DFT results

| Crystal | Space group | System | Method | Remark | Result |
|---|---|---|---|---|---|
| NH2/NH-terminated amorphous Si3N4 (4.3 NH2/nm², 4.3 NH/nm²) | - | reaction N-H* + TiCl4 → N-TiCl3* + HCl at a full inhibitor layer of acetylacetone (enol) (bound by Hacac + NH2* → C5H7O2* + NH3; 3.4 per nm²), less one molecule per cell,, 1.16 nm² cell, gas at 10 Pa | transition-state theory on HSE06-D3(BJ)//r²SCAN+rVV10 | not checked against measurements; its edge-sharing tetrahedra may be unusually reactive; one patch of a glass that a learned potential made; the slab has a lower form; with estimated vibrations | log10 of the net rate per site in s⁻¹ at 150 °C, ignoring competing reactions -12.3; log10 of the net rate per site in s⁻¹ at 250 °C, ignoring competing reactions -10.2; log10 of the net rate per site in s⁻¹ at 350 °C, ignoring competing reactions -8.7 |
| Fe adatom on freestanding h-BN monolayer with one missing hexagonal ring (six atoms) | - | - | RPBE on r²SCAN+rVV10 geometries | the same calculation in r2SCAN+rVV10 missed its lab check | E_ads at the most favorable site, referenced to the isolated atom, positive for binding 4.59 eV; energy change from an adatom on the pristine sheet to the most stable site -4.74 eV |
| ordered Hf0.5Zr0.5O2 | Pc | lanthanum on the hafnium site, polar orthorhombic phase, Hf and Zr in alternate (001) planes, charge +2, spin 3/2, about C1 symmetry, nucleus: O with 1 O at 2.08 Å, 1 Hf at 2.11 Å, 1 Zr at 2.11 Å and 1 La at 2.32 Å, 5.2 Å from the atom with the most spin | PBEsol on HSE06 geometries | a lower, rearranged state exists; the defect's images may have set the spin's place | isotropic ¹⁷O hyperfine constant A_iso -12.6 MHz; anisotropic ¹⁷O hyperfine coupling constant b (A∥ = a + 2b) -23.1 MHz; quadrupolar coupling constant χ of oxygen-17 -6.69 MHz; Voronoi atomic spin population ρ 0.441 electrons |
| ZrIrSi | Pnma | r2SCAN structure, axes b < a < c | r²SCAN + SOC | - | resistivity–mean free path product for transport along a, constant-λ approximation 27.6 ×10⁻¹⁶ Ω m²; ρ₀λ product along b (constant mean free path approximation) 18.1 ×10⁻¹⁶ Ω m²; resistivity–mean free path product for transport along c, constant-λ approximation 16.6 ×10⁻¹⁶ Ω m²; ρ·λ (constant-MFP model, with ρ taken as 3/Tr σ) 19.8 ×10⁻¹⁶ Ω m² |